4H-SiC (P63mc), Ag on Si's site, 4H polytype, hexagonal (h) Si site, neutral, 3 unpaired electrons, 1e20 defects/cm³, averaged over directions | r2SCAN + T-matrix and Boltzmann transport (remark: this method missed its lab check; leaves out scattering by the defect's spin or reorientation) | lattice thermal conductivity at 300 K (with only the defect's mass change) 178 W/(m K) | lattice thermal conductivity at 300 K (with only the defect's force-constant change) 236 W/(m K)